Si(100)-(2×1)-H phase with all dimers doubly occupied as H–Si–Si–H, band of the O-C stretch of CH3 bonded to O (mixed with the skeletal bend at Si bonded to C, two O and Si; 3 modes per cell) at the reacting site after the step Si-H* + Si(nPr)(OMe)3 → Si-Si(nPr)(OMe)2* + MeOH, cell covering 1.2 square nanometres / PBEsol (remark: not checked against measurements; the product may have lower forms; rough, from few k-points) / in-plane IR intensity per cell (x + y): 590 km/mol
α-cristobalite SiO2(101) with 4.9 NH2 per nm², band of the antisymmetric N-H stretch of hydrogen-bonded NH2 bonded to Si (one mode per cell) at the reacting site after the step N-H* + Hf(NEtMe)4 → N-Hf(NEtMe)3* + HNEtMe, 1.6 nm² cell / r2SCAN+rVV10 (remark: not checked against measurements; one of several forms of this termination; the product may have lower forms) / infrared intensity per cell for polarization perpendicular to the surface: 33 km/mol